DFT results

A freestanding sheet of hexagonal SbSeCl in No. 186 (thickness of 3 layers) was studied in HSE06+D3, where its calculated band gap equals 0.4 eV.
Within hybrid DFT (HSE06), a (11-20)-oriented surface of rhombohedral Ru6Pt intermetallic in No. 166 (4.0 Å thin film) is found to have a calculated band gap of 0.0 eV.
A (110)-oriented surface of tetragonal MgSc4Ag5 intermetallic in No. 123 (9.4 Å thin film) was studied in r2SCAN+D3(BJ)-ATM, where its calculated band gap equals 0.0 eV.
hexagonal Pd6AlSn2 intermetallic in No. 189 was studied in hybrid DFT (HSE06), where its calculated band gap equals 0.0 eV.
tetragonal TaNbCrFe intermetallic in No. 99 was studied in DFT (PBEsol), where its calculated band gap equals 0.0 eV.
Ba2CaUO6 in P21/c was studied in HSEsol, where its calculated band gap equals 4.2 eV.
A (010)-oriented surface of orthorhombic vanadium hafnium niobium carbide (VHf3NbC5) in No. 44 (9.0 Å thin film) was studied in DFT (PBEsol), where its calculated band gap equals 0.0 eV.
A freestanding sheet of monoclinic WMo2S4Te2 in No. 8 (thickness of 2 layers) was studied in HISS+SOC, where its calculated band gap equals 1.7 eV.
Within HSEsol, a (001)-oriented surface of monoclinic AgAl intermetallic in No. 11 (6.6 Å thin film) is found to have a calculated band gap of 0.0 eV.
Within DFT (LDA), a (11-20)-oriented surface of trigonal InGaPSb in No. 156 (6.3 Å thin film) is found to have a calculated band gap of 0.2 eV.
Within vdW-DF3-opt2, Ba2CP2Br2 in C2/m is found to have a calculated band gap of 1.6 eV.
A (001)-oriented surface of orthorhombic niobium iron germanide (NbFeGe) in No. 62 (10.5 Å thin film) was studied in hybrid DFT (HSE06), where its calculated band gap equals 0.0 eV.
Within DFT (PBEsol), a slab cut parallel to the (101) plane of BaCaAsF (thickness ≈ 8 Å, indices referred to the ordered cell, Zn substituted for the outermost Ca) is found to have a calculated band gap of 1.0 eV.
Within SG4, a (10-10)-oriented surface of hexagonal yttrium rhodium silicide (Y2Rh3Si) in No. 194 (9.5 Å thin film) is found to have a calculated band gap of 0.0 eV.
Within DFT (PBEsol), orthorhombic CaPtGa2 intermetallic in No. 63 is found to have a calculated band gap of 0.0 eV.
Within hybrid DFT (HSE06), a (100)-oriented surface of tetragonal YAu2Ga2 intermetallic in No. 139 (7.9 Å thin film) is found to have a calculated band gap of 0.0 eV.
cubic Nb6PtAl intermetallic in No. 200 was studied in DFT (r2SCAN), where its calculated band gap equals 0.0 eV.
Within DFT (PBEsol), a slab cut parallel to the (10-11) plane of barium iron hydride (BaFe2H6) (~9 Å thick, indexed on the ordered crystal's axes) is found to have a calculated band gap of 0.0 eV.
Within HISS, a (100)-oriented surface of orthorhombic manganese zirconium tungsten oxide (Mn2ZrWO8) in No. 65 (9.7 Å thin film) (remark: not the ground state) is found to have a calculated band gap of 1.7 eV.
A (110)-oriented surface of cubic BaMg3 intermetallic in No. 225 (16.5 Å thin film) was studied in vdW-DF-cx, where its calculated band gap equals 0.0 eV.
Within hybrid DFT (HSE06), a slab cut parallel to the (100) plane of technetium phosphide (Tc2P3) (~10 Å thick, outermost P replaced by As) is found to have a calculated band gap of 0.0 eV.
Within hybrid DFT (HSE06), a (10-11)-oriented surface of rhombohedral Fe3Ga2 intermetallic in No. 166 (10.1 Å thin film) is found to have a calculated band gap of 0.0 eV.
Within sX-LDA, a (100)-oriented surface of tetragonal sodium lithium telluride (NaLiTe) in No. 129 (13.4 Å thin film) is found to have a calculated band gap of 2.3 eV.
monoclinic indium selenide (In2Se) in No. 11 was studied in hybrid DFT (HSE06), where its calculated band gap equals 0.0 eV.